{"compound": "amorphous Ga-Zn oxide (Ga:Zn = 1:2)", "system": "Zn atom (bonded to 4 O; 3.82 Å from the defect) at an O vacancy holding two H (charge 0; as two H on metals; the missing O was bonded to 1 Ga and 3 Zn; nearest metals Zn at 2.0 Å, Ga at 2.2 Å, Zn at 2.3 Å, Zn at 2.3 Å and Ga at 3.3 Å)", "method": "LAK on r²SCAN geometries", "remark": "such values missed their lab check; a learned potential made the glass", "C_Q(⁶⁷Zn) [MHz]": -16.9}
{"compound": "amorphous phase of In-Ga-Zn-O with 1:3:6 cation stoichiometry", "system": "Zn atom (bonded to 3 O and 1 H; to 4 O without the defect; 1.67 Å from the defect) at an O vacancy holding two H (charge 0; as two H on metals; the missing O was bonded to 4 Zn; nearest metals Zn at 1.8 Å, Zn at 2.1 Å, Zn at 2.4 Å, Zn at 2.8 Å and Ga at 3.4 Å)", "method": "LAK on r²SCAN geometries", "remark": "such values missed their lab check; a learned potential made the glass", "C_Q(⁶⁷Zn) [MHz]": -10.2}
{"compound": "amorphous phase of In-Ga-Zn-O with 1:4:1 cation stoichiometry", "system": "Zn atom (bonded to 4 O; to 5 O without the defect; 3.34 Å from the defect) at an O vacancy holding two H (charge 0; as two H on metals; the missing O was bonded to 3 Ga; nearest metals Ga at 2.1 Å, Ga at 2.3 Å, Ga at 2.9 Å, Zn at 3.0 Å and Ga at 3.2 Å)", "method": "LAK on r²SCAN geometries", "remark": "such values missed their lab check; a learned potential made the glass; includes a lasting rearrangement of the glass", "C_Q(⁶⁷Zn) [MHz]": -17.9}
{"compound": "amorphous gallium zinc oxide with an atomic Ga:Zn ratio of 5:1", "system": "Zn atom (bonded to 5 O; 3.23 Å from the defect) at interstitial H (charge -1; as a hydroxyl; nearest metals Ga at 2.5 Å, Ga at 2.5 Å, Ga at 2.5 Å, Zn at 2.6 Å and Ga at 3.2 Å)", "method": "r2SCAN meta-GGA", "remark": "such values missed their lab check; a learned potential made the glass; metals trap two of the electrons", "C_Q(⁶⁷Zn) [MHz]": 21.5, "EFG asymmetry parameter η": 0.57}
{"compound": "amorphous gallium zinc oxide with an atomic Ga:Zn ratio of 2:1", "system": "Zn atom (bonded to 4 O at 1.86 to 2.10 Å), defect-free, quenched sample 3", "method": "r2SCAN meta-GGA", "remark": "such values missed their lab check; a learned potential made the glass", "C_Q(⁶⁷Zn) [MHz]": -30.0, "EFG asymmetry parameter η": 0.65}
{"compound": "amorphous indium zinc oxide with an atomic In:Zn ratio of 1:3", "system": "Zn atom (with a share of the trapped electrons; neighbours O at 1.92, 1.95 and 2.33 Å; nearest metal In at 2.51 Å; 2.68 Å from the defect) at interstitial H (charge -1; as a hydroxyl; nearest metals Zn at 2.5 Å, Zn at 2.6 Å, Zn at 2.7 Å, Zn at 2.7 Å and In at 2.9 Å)", "method": "HSE06 on r²SCAN geometries", "remark": "such values missed their lab check; a learned potential made the glass; it may ionize in a larger cell; metals trap two of the electrons, and in HSE06 such forms are almost never as stable as charge +1; includes a lasting rearrangement of the glass", "C_Q(⁶⁷Zn) [MHz]": 31.6, "EFG asymmetry parameter η": 0.46}
{"compound": "amorphous Ga-Zn oxide (Ga:Zn = 1:5)", "system": "Zn atom (bonded to 4 O; 3.92 Å from the defect) at interstitial H (charge -1; as H on metal; nearest metals Zn at 1.6 Å, Zn at 1.7 Å, Zn at 3.1 Å, Zn at 3.5 Å and Ga at 3.5 Å)", "method": "HSE06 on r²SCAN geometries", "remark": "such values missed their lab check; a learned potential made the glass; usually not the lowest form at this charge; includes a lasting rearrangement of the glass", "C_Q(⁶⁷Zn) [MHz]": -33.7}
{"compound": "amorphous In-Ga-Zn oxide (In:Ga:Zn = 4:2:3)", "system": "Zn atom (bonded to 4 O; 2.72 Å from the defect) at an O vacancy (charge +2; the missing O was bonded to 1 In, 1 Ga and 1 Zn; nearest metals In at 2.3 Å, Zn at 2.7 Å, Zn at 2.7 Å, Ga at 3.2 Å and Ga at 3.4 Å)", "method": "HSE06 on r²SCAN geometries", "remark": "such values missed their lab check; a learned potential made the glass; includes a lasting rearrangement of the glass", "C_Q(⁶⁷Zn) [MHz]": -40.5}
{"compound": "amorphous In-Zn oxide (In:Zn = 5:1)", "system": "Zn atom (bonded to 4 O; 3.72 Å from the defect) at interstitial H (charge -1; as H on metal; nearest metals In at 1.9 Å, In at 1.9 Å, In at 3.2 Å, In at 3.2 Å and In at 3.5 Å)", "method": "r2SCAN meta-GGA", "remark": "such values missed their lab check; a learned potential made the glass; usually not the lowest form at this charge; includes a lasting rearrangement of the glass; the sign means little, as η is near 1", "C_Q(⁶⁷Zn) [MHz]": 21.3, "EFG asymmetry parameter η": 1}
{"compound": "amorphous indium zinc oxide with an atomic In:Zn ratio of 1:5", "system": "Zn atom (bonded to 4 O; 3.19 Å from the defect) at an O vacancy (charge 0; the missing O was bonded to 4 Zn; nearest metals Zn at 1.7 Å, Zn at 1.8 Å, Zn at 1.9 Å, Zn at 2.1 Å and Zn at 3.2 Å)", "method": "LAK on r²SCAN geometries", "remark": "such values missed their lab check; a learned potential made the glass; it may ionize in a larger cell", "C_Q(⁶⁷Zn) [MHz]": 11.7}
{"compound": "amorphous gallium zinc oxide with an atomic Ga:Zn ratio of 1:1", "system": "Zn atom (bonded to 4 O; 3.73 Å from the defect) at interstitial H (charge -1; as H on metal; nearest metals Zn at 1.6 Å, Ga at 2.1 Å, Ga at 2.4 Å, Zn at 3.0 Å and Zn at 3.1 Å)", "method": "LAK on r²SCAN geometries", "remark": "such values missed their lab check; a learned potential made the glass; usually not the lowest form at this charge; the sign means little, as η is near 1", "C_Q(⁶⁷Zn) [MHz]": -30.4}
{"compound": "amorphous phase of In-Ga-Zn-O with 3:1:1 cation stoichiometry", "system": "Zn atom (neighbours O at 1.94, 2.01 and 2.05 Å; H at 1.64 Å; nearest metal In at 3.10 Å; 1.64 Å from the defect) at an O vacancy with one H 4.0 Å away (charge -1; as H on metal; the missing O was bonded to 2 In and 2 Zn; the metals nearest to the vacant site are Ga at 1.6 Å, In at 1.6 Å, Zn at 2.1 Å, Ga at 3.2 Å and Zn at 3.4 Å)", "method": "HSE06 on r²SCAN geometries", "remark": "such values missed their lab check; a learned potential made the glass; it may ionize in a larger cell; metals trap two of the electrons, and in HSE06 such forms are almost never as stable as charge +1; the sign means little, as η is near 1", "C_Q(⁶⁷Zn) [MHz]": 19.1, "EFG asymmetry parameter η": 0.98}
{"compound": "amorphous In-Zn oxide (In:Zn = 1:2)", "system": "Zn atom (bonded to 4 O; 3.60 Å from the defect) at an O vacancy (charge +2; the missing O was bonded to 1 In and 3 Zn; nearest metals Zn at 1.9 Å, Zn at 2.3 Å, In at 2.3 Å, Zn at 2.6 Å and Zn at 2.9 Å)", "method": "LAK on r²SCAN geometries", "remark": "such values missed their lab check; a learned potential made the glass; the sign means little, as η is near 1", "C_Q(⁶⁷Zn) [MHz]": 22.3}
{"compound": "amorphous phase of In-Ga-Zn-O with 5:1:6 cation stoichiometry", "system": "Zn atom (bonded to 5 O; 3.76 Å from the defect) at an O vacancy holding one H (charge +1; as H on metal; the missing O was bonded to 3 In; nearest metals In at 2.1 Å, In at 2.3 Å, In at 2.5 Å, Zn at 3.4 Å and In at 3.5 Å)", "method": "LAK on r²SCAN geometries", "remark": "such values missed their lab check; a learned potential made the glass", "C_Q(⁶⁷Zn) [MHz]": 15.9}
{"compound": "amorphous In-Ga-Zn oxide (In:Ga:Zn = 1:3:2)", "system": "Zn atom (bonded to 4 O; 2.53 Å from the defect) at an O vacancy with one H 2.6 Å away (charge -1; as H on metal; the missing O was bonded to 1 Ga and 3 Zn; the metals nearest to the vacant site are Ga at 1.5 Å, Zn at 1.7 Å, Zn at 1.8 Å, Zn at 3.0 Å and Ga at 3.3 Å)", "method": "r2SCAN meta-GGA", "remark": "such values missed their lab check; a learned potential made the glass; metals trap two of the electrons, and in HSE06 such forms are almost never as stable as charge +1; the sign means little, as η is near 1", "C_Q(⁶⁷Zn) [MHz]": 21.5, "EFG asymmetry parameter η": 0.93}
{"compound": "amorphous phase of In-Ga-Zn-O with 2:1:3 cation stoichiometry", "system": "Zn atom (bonded to 4 O; 3.12 Å from the defect) at interstitial H (charge +1; as a hydroxyl; nearest metals In at 2.7 Å, In at 2.8 Å, Zn at 2.8 Å, Zn at 2.8 Å and Ga at 3.1 Å)", "method": "r2SCAN meta-GGA", "remark": "such values missed their lab check; a learned potential made the glass; includes a lasting rearrangement of the glass; the sign means little, as η is near 1", "C_Q(⁶⁷Zn) [MHz]": -21.8, "EFG asymmetry parameter η": 0.95}
{"compound": "amorphous phase of In-Ga-Zn-O with 4:1:1 cation stoichiometry", "system": "Zn atom (bonded to 4 O and 1 H; to 4 O without the defect; 1.84 Å from the defect) at interstitial H (charge -1; as H on metal; nearest metals Ga at 1.6 Å, Zn at 1.8 Å, In at 2.5 Å, Zn at 2.7 Å and Ga at 3.1 Å)", "method": "HSE06 on r²SCAN geometries", "remark": "such values missed their lab check; a learned potential made the glass; usually not the lowest form at this charge; includes a lasting rearrangement of the glass", "C_Q(⁶⁷Zn) [MHz]": -18.5}
{"compound": "amorphous In-Zn oxide (In:Zn = 2:1)", "system": "Zn atom (bonded to 4 O; 3.79 Å from the defect) at an O vacancy holding two H (charge 0; as two H on metals; the missing O was bonded to 1 In and 2 Zn; nearest metals Zn at 2.0 Å, In at 2.1 Å, Zn at 2.3 Å, In at 3.4 Å and In at 3.4 Å)", "method": "LAK on r²SCAN geometries", "remark": "such values missed their lab check; a learned potential made the glass; the sign means little, as η is near 1", "C_Q(⁶⁷Zn) [MHz]": -13.4}
{"compound": "amorphous phase of In-Ga-Zn-O with 3:1:2 cation stoichiometry", "system": "Zn atom (bonded to 4 O; 3.90 Å from the defect) at interstitial H (charge +1; as a hydroxyl; nearest metals In at 2.4 Å, In at 2.4 Å, Ga at 2.4 Å, Zn at 2.6 Å and Zn at 3.2 Å)", "method": "r2SCAN meta-GGA", "remark": "such values missed their lab check; a learned potential made the glass", "C_Q(⁶⁷Zn) [MHz]": 19.0, "EFG asymmetry parameter η": 0.63}
{"compound": "amorphous In-Ga-Zn oxide (In:Ga:Zn = 3:2:1)", "system": "Zn atom (bonded to 4 O at 1.90 to 2.09 Å), defect-free, quenched sample 6", "method": "HSE06 on r²SCAN geometries", "remark": "such values missed their lab check; a learned potential made the glass", "C_Q(⁶⁷Zn) [MHz]": 22.3}
{"compound": "amorphous indium zinc oxide with an atomic In:Zn ratio of 1:1", "system": "Zn atom (neighbours O at 1.95, 2.02 and 2.02 Å; H at 1.60 Å; nearest metal Zn at 2.77 Å; 1.6 Å from the defect) at an O vacancy holding one H (charge +1; as H on metal; the missing O was bonded to 1 In and 2 Zn; nearest metals Zn at 1.8 Å, Zn at 1.9 Å, In at 2.4 Å, In at 3.4 Å and Zn at 3.5 Å)", "method": "LAK on r²SCAN geometries", "remark": "such values missed their lab check; a learned potential made the glass", "C_Q(⁶⁷Zn) [MHz]": -17.1, "EFG asymmetry parameter η": 0.16}
{"compound": "amorphous phase of In-Ga-Zn-O with 1:1:4 cation stoichiometry", "system": "Zn atom (bonded to 4 O; 3.61 Å from the defect) at an O vacancy with one H 2.1 Å away (charge -1; as H on metal; the missing O was bonded to 1 Ga and 2 Zn; the metals nearest to the vacant site are Ga at 1.5 Å, Zn at 1.6 Å, Zn at 1.9 Å, Ga at 3.3 Å and Zn at 3.4 Å)", "method": "LAK on r²SCAN geometries", "remark": "such values missed their lab check; a learned potential made the glass; it may ionize in a larger cell; metals trap two of the electrons, and in HSE06 such forms are almost never as stable as charge +1", "C_Q(⁶⁷Zn) [MHz]": 25.0}
{"compound": "amorphous In-Ga-Zn oxide (In:Ga:Zn = 1:2:1)", "system": "Zn atom (bonded to 4 O at 1.99 to 2.14 Å), defect-free, quenched sample 5", "method": "r2SCAN meta-GGA", "remark": "such values missed their lab check; a learned potential made the glass", "C_Q(⁶⁷Zn) [MHz]": -24.0, "EFG asymmetry parameter η": 0.60}
{"compound": "amorphous phase of In-Ga-Zn-O with 2:1:2 cation stoichiometry", "system": "Zn atom (bonded to 5 O; 3.73 Å from the defect) at interstitial H (charge -1; as H on metal; nearest metals Zn at 1.6 Å, In at 1.9 Å, Ga at 3.4 Å, Zn at 3.5 Å and Zn at 3.5 Å)", "method": "r2SCAN meta-GGA", "remark": "such values missed their lab check; a learned potential made the glass; usually not the lowest form at this charge", "C_Q(⁶⁷Zn) [MHz]": 13.7, "EFG asymmetry parameter η": 0.63}
{"compound": "amorphous phase of In-Ga-Zn-O with 1:1:2 cation stoichiometry", "system": "Zn atom (bonded to 4 O; 2.92 Å from the defect) at interstitial H (charge -1; as a hydroxyl; nearest metals Zn at 2.4 Å, Zn at 2.5 Å, Zn at 2.5 Å, Ga at 2.5 Å and Zn at 2.9 Å)", "method": "LAK on r²SCAN geometries", "remark": "such values missed their lab check; a learned potential made the glass; it may ionize in a larger cell; metals trap two of the electrons, and in HSE06 such forms are almost never as stable as charge +1", "C_Q(⁶⁷Zn) [MHz]": -8.5}